DFT (PBEsol) gives Sc₂InGaO₆ in R3 (remark: without LO-TO splitting) a maximum zone-center phonon frequency (no LO-TO splitting) of 637 cm^-1.
DFT (r2SCAN) predicts that ordered Ge₀.₁₂₅Si₀.₈₇₅ in Pm has a cell volume per atom of 20.4 Å3/atom.
DFT (PBE) gives MoCrNi₂ in P4/mmm (biaxial ε_∥ = +2.4%, (001) plane) (remark: doubtful) an ε_zz (z normal to the (001) plane) of -2.546 %.
DFT (PBE) gives wurtzite BP a c33 of 450.2 GPa, a c44 of 134.5 GPa, a Poisson's ratio from the Hill-averaged bulk and shear moduli of 0.123, a hardness (Vickers, empirical estimate) of 24.59 GPa, a polycrystalline longitudinal elastic wave velocity v_l of 11.33 km/s and a v_t (polycrystal) of 7.428 km/s. Measurements on BP (F-43m) find a Poisson's ratio of 0.19 and a Knoop hardness of 32 GPa.
DFT (PBE) predicts that Pb₂ZrTiO₆ in Fm3̄m has a cell volume per atom of 13.5 Å3/atom.
DFT (PBEsol) gives ordered CuS₀.₅Se₀.₅ in P3m1 (P = 10 GPa) a density of states within about 0.4 eV of the Fermi energy of 0.303 states/eV per atom.
DFT (PBE) predicts that FeCo2Ni4 in R-3m has a calculated energy gap of 0.00 eV.
DFT (PBEsol) gives Cd2SSe in P3m1 (+1.5% biaxial strain in the (11-20) plane) an ε_zz (z normal to the (112̄0) plane) of -1.624 %.
DFT (PBE) gives ErHF in F4̄3m (P = 12 GPa) a unit cell dimension a of 5.262 Å, a mass density of 8.537 g cm⁻³, a mean NN distance of 2.279 Å and an average Er-site bond length (8 nearest neighbors) of 2.279 Å.
DFT (PBEsol) predicts that Laves phase KBi₂ (remark: doubtful) has a density of states within about 0.2 eV of the Fermi energy of 0.627 states/eV per atom.
DFT (PBEsol) gives GeTiO₃ in R3̄ a formation enthalpy of -2.37 eV atom⁻¹.
HSE06@PBE gives AuAlS₃ in Cc a calculated energy gap of 0.98 eV.
PET-OMAD-S (machine-learned potential) gives Ca₂YInTe₅ in P2₁ a VRH shear modulus G of 15.66 GPa, a VRH Young's modulus of 40.90 GPa, a Poisson's ratio from the Hill-averaged bulk and shear moduli of 0.306, a polycrystalline longitudinal elastic wave velocity v_l of 3.196 km/s, a v_t (polycrystal) of 1.690 km/s and a Debye temperature from elastic wave velocities of 179.0 K.
r2SCAN+rVV10 gives BiAlSb₂Te₆ in R3m (remark: doubtful: it includes the strain energy of another functional's geometry) a formation enthalpy of -0.23 eV atom⁻¹.
WC predicts that Sc2V2IrCu in P4/mmm has a calculated energy gap of 0.00 eV.
DFT (r2SCAN) gives RuNiAl₂ in P4/mmm (biaxial ε_∥ = -2%, (001) plane) a density of states within about 0.2 eV of the Fermi energy of 0.329 states/eV per atom and an average electron speed at the Fermi level of 5.655 10⁵ m/s.
DFT (PBE) gives MoCo in P6̄m2 (constrained to the MoRu lattice) a density of states within about 0.2 eV of the Fermi energy of 1.229 states/eV per atom, an average electron speed at the Fermi level of 3.310 10⁵ m/s, a spin polarization P close to the Fermi level of -15.55 % and a highest spin moment of any atom of 1.121 μ_B.
PET-OMat-S (machine-learned potential) gives WCr2N3 in P-6m2 a cell volume per atom of 9.0 Å3/atom.
DFT (PBE) gives BiSb₃Zr₄O₁₄ in R3̄m a hole effective mass (harmonic mean over directions) of 2.134 m0.
DFT (LDA) predicts that B2 CoAl in Pm3̄m has a cell volume per atom of 11.0 Å3/atom.
r2SCAN+rVV10 gives KBiHf2O6 in Fm-3m a cell volume per atom of 13.6 Å3/atom.
MACE-MPA-0 (machine-learned potential) gives Cd₂Mg₂S₃Te in P3m1 a min. optical phonon freq. at Γ (imag. as negative) of 28.23 cm^-1.
DFT (LDA) gives Mg₃H₄Se₅ in P3̄m1 (P = 2 GPa) a calculated smallest valence-to-conduction band gap at the same k-point of 2.241 eV.
hybrid DFT (HSE06) predicts that an isolated sheet of InSbSeTe₂ (remark: doubtful) has a conduction band minimum below the vacuum level of 4.15 eV.